Calculations on FE Hf0.5Zr0.5O2(001) (Pca2_1) between Si-terminated CoSi2(001) plates with no voltage across them (8 cation planes thick, ordered alloy, fluorite-type CoSi2 strained to fit the film, abrupt single-domain model, polarization counted from cubic fluorite, with 1/2 O added and 1/2 H added for each outermost cation at its top interface) with LDA on r2SCAN+rVV10 geometries (remark: not checked against measurements; the electrode is strained by up to 5.1%; an electrode reconstructed; electrons in the film probably pin an interface's barrier) yield an up-minus-down polarization difference in n-type SBH, averaged over both electrodes of -0.93 eV.